{"compound": "LaN2STa", "space_group": "P4mm", "method": "DFT-PBEsol", "VRH shear modulus G [GPa]": 49.14, "Hill-averaged Young's modulus [GPa]": 128.8, "C11 [GPa]": 222.9, "C12 [GPa]": 109.6, "C13 [GPa]": 77.10}
{"compound": "magnesium carbodiimide", "space_group": "R-3m", "system": "uniaxial strain ∥ [0001]: +1%, transverse dimensions constant", "method": "DFT-HSE06", "calculated lowest direct band-gap energy E_dir [eV]": 5.924, "E(ε) − E(0) [meV per atom]": 1.250, "σ_uniaxial (tensile > 0) [GPa]": 3.919}
{"compound": "IrN2", "space_group": "P21/c", "method": "DFT (LDA)", "mean atomic volume [Å^3/atom]": 8.9}
{"compound": "AlPd2Pt", "space_group": "I4/mcm", "method": "rVV10+SOC", "mean density of states in a window of roughly ±0.4 eV centred on EF [states/eV per atom]": 0.595}